Computed values

V3Bi5O15 (P1), temperature: 400 by Boltzmann equation in the hybrid HSE06 -> mean lattice thermal conductivity at 400 K by the Boltzmann equation in HSE06 0.93 W/(m K), lattice thermal conductivity in its worst direction at 400 K by the Boltzmann equation in HSE06 0.77 W/(m K), ratio of the best direction's lattice thermal conductivity to the worst's at 400 K by the Boltzmann equation in HSE06 1.50, mean width of the phonons, as a share of their frequency, at 400 K by the Boltzmann equation in HSE06 7.00 %, share of the lattice thermal conductivity that is tunnelling between modes at 400 K by the Boltzmann equation in HSE06 57.52 %